Computed values

| Crystal | Space group | Case | Method | Remark | Result |
|---|---|---|---|---|---|
| 4H-silicon carbide | - | B–Sc defect pair (B_Si–Sc_Si) | r2SCAN | - | pairing energy for B_Si[-] + Sc_Si[0] → (B_Si–Sc_Si)[-] (positive if bound) 0.56 eV; pairing energy for B_Si[-] + Sc_Si[-] → (B_Si–Sc_Si)[2-] (positive if bound) -0.37 eV |
| wurtzite ZnO | P63mc | Al on Zn's site next to S on O's site | r2SCAN | - | pairing energy for Al_Zn[+] + S_O[0] → (Al_Zn–S_O)[+] (positive if bound) -0.54 eV |
| monoclinic ZrO2 | P21/c | Ga on Zr's site next to Sc on Zr's site | HSE06 | - | pairing energy for Ga_Zr[-] + Sc_Zr[-] → (Ga_Zr–Sc_Zr)[2-] (positive if bound) -0.09 eV |
| alpha-quartz silica | - | Al–C defect pair (Al_Si–C_Si) | r2SCAN | - | pairing energy for Al_Si[0] + C_Si[+] → (Al_Si–C_Si)[+] (positive if bound) 0.81 eV; pairing energy for Al_Si[0] + C_Si[0] → (Al_Si–C_Si)[0] (positive if bound) 0.84 eV; pairing energy for Al_Si[-] + C_Si[0] → (Al_Si–C_Si)[-] (positive if bound) 0.43 eV |
| bixbyite indium oxide | - | vacancy–H defect pair (Va_O–Hᵢ) | HSE06 | - | pairing energy for Va_O[2+] + Hᵢ[+] → (Va_O–Hᵢ)[3+] (positive if bound) -0.54 eV |
| HZO | Pc | Ga–Ta defect pair (Ga_Hf–Ta_Hf), chemically ordered alloy | HSE06 | some electrons of Ga_Hf–Ta_Hf(-5) may be the host's own; Ga_Hf–Ta_Hf(-5) may not be converged; the host may rearrange around Ga_Hf–Ta_Hf(-5); some electrons of Ta_Hf(-3) may be the host's own | pairing energy for Ga_Hf[2-] + Ta_Hf[3-] → (Ga_Hf–Ta_Hf)[5-] (positive if bound) -0.26 eV |
| wurtzite gallium nitride | - | F–P defect pair (F_N–P_N) | r2SCAN | - | pairing energy for F_N[2+] + P_N[0] → (F_N–P_N)[2+] (positive if bound) 0.10 eV; pairing energy for F_N[0] + P_N[0] → (F_N–P_N)[0] (positive if bound) 0.90 eV |
| C | Fd-3m | P on C's site next to Sn on C's site | r2SCAN | - | pairing energy for P_C[+] + Sn_C[0] → (P_C–Sn_C)[+] (positive if bound) -2.62 eV |
| cubic yttrium oxide | Ia3̄ | Si–O defect pair (Si_Y–Oᵢ) | HSE06 | some electrons of Si_Y(-2) may be the host's own | pairing energy for Fermi level at the conduction band minimum (positive if bound) -0.39 eV |
| w-aluminum nitride | - | Zn–vacancy defect pair (Zn_Al–Va_Al) | PBE0 | Zn_Al–v_Al(+1) can rearrange into a lower defect; Zn_Al–v_Al can rearrange into a lower defect; v_Al can rearrange into a lower defect | pairing energy for Zn_Al[0] + Va_Al[+] → (Zn_Al–Va_Al)[+] (positive if bound) 0.18 eV |
| beta-Si3N4 | P63/m | Ge on Si's site next to Si on N's site | HSE06 | some electrons of Ge_Si–Si_N(-3) may be the host's own; Ge_Si–Si_N can rearrange into a lower defect | pairing energy for Ge_Si[2-] + Si_N[-] → (Ge_Si–Si_N)[3-] (positive if bound) 1.03 eV |
| monoclinic HfO2 | P21/c | In on Hf's site next to Si on Hf's site | HSE06 | some electrons of In_Hf–Si_Hf(-2) may be the host's own | pairing energy for In_Hf[-] + Si_Hf[-] → (In_Hf–Si_Hf)[2-] (positive if bound) 0.15 eV |
| hexagonal La2O3 | P-3m1 | N on O's site next to Si on La's site | HSE06 | - | pairing energy for Fermi level in the middle of the gap (positive if bound) 0.56 eV; pairing energy for Fermi level at the conduction band minimum (positive if bound) 0.38 eV; pairing energy for neutral defects (positive if bound) 3.01 eV |
| alpha-germanium | - | Ga–Li defect pair (Ga_Ge–Liᵢ) | r2SCAN | - | pairing energy for Ga_Ge[-] + Liᵢ[+] → (Ga_Ge–Liᵢ)[0] (positive if bound) 0.37 eV |
| zinc-blende AlAs | F-43m | C on As's site next to interstitial H | HSE06 | - | pairing energy for C_As[-] + Hᵢ[+] → (C_As–Hᵢ)[0] (positive if bound) 1.22 eV; pairing energy for C_As[-] + Hᵢ[-] → (C_As–Hᵢ)[2-] (positive if bound) -0.02 eV |
| zinc-blende SiGe | F4̄3m | B–B defect pair (B_Si–B_Si), chemically ordered alloy | r2SCAN | B_Si–B_Si(-2) can rearrange into a lower defect; B_Si(-1) can rearrange into a lower defect | pairing energy for B_Si[-] + B_Si[-] → (B_Si–B_Si)[2-] (positive if bound) -0.38 eV |